| Formula | Symmetry | Case | Functional | Remark | Result |
|---|---|---|---|---|---|
| Mo(CH2CHCH2)Cp(CO)2 adsorbed on Mo(110) precovered with 11.4 H per nm² | - | 1.75 nm² cell | rev-vdW-DF2 | an adsorbed state may be short-lived | net adsorbate charge (Bader partitioning of the electron density) -2.54 e; change in work function due to adsorption -0.82 eV; highest harmonic vibrational frequency of the adsorbate 3163 cm^-1 |
| indium monophosphide (InP) | - | Si-P pair (Si_In–P_In), charge +1, Cs symmetry | PBEsol at r2SCAN's lattice | the defect has a further local mode, which wasn't calculated; further local modes may be missing | average distance between the defect Si and its 2 neighbouring P atoms in a supercell of 64 lattice sites sampled at a single k-point 2.272 Å; mean P–P distance (defect P to 3 neighbours, 64-site cell, 1 k-point) 2.308 Å |
| alpha-quartz SiO2 | P3221 | interstitial Si, charge +1, spin 1/2, about C1 symmetry, nucleus: O with 2 Si at 1.61 to 1.63 Å, 1.61 Å from the atom with the most spin | DFT-HSE06 | the state is in doubt | ¹⁷O Fermi contact term -5.39 MHz; ¹⁷O anisotropic HFCC A_aniso (A∥ = A_iso + 2A_aniso) -11.9 MHz; ¹⁷O NQCC -4.30 MHz; EFG asymmetry parameter η 0.39; site spin magnetisation (Voronoi-cell integration) 0.069 electrons; s-projected spin magnetization within the atom's PAW sphere 0.001 electrons |
| COOH adsorbed on Ru(0001) precovered with 1.3 (Cp) per nm² | - | 1.59 nm² cell | r2SCAN+rVV10//rev-vdW-DF2 | the same calculation in rev-vdW-DF2 missed its lab check on clean surfaces | formation energy referenced to gas-phase H2O, CH4 and H2 0.97 eV |